First-principles data

Crystal, Symmetry, Case, Functional, Remark, Density of states within about 0.4 eV of the Fermi energy [states/eV per atom]
NbAl₁₂, Im3̄, "neutral boron interstitial (Bᵢ), 26-atom simulation cell", optB88-vdW, -, 0.375
Mg₂Cu₃Zn, R3̄m, "cadmium-on-zinc substitution (Cd_Zn), 1 out of 4", rev-vdW-DF2, doubtful, 0.388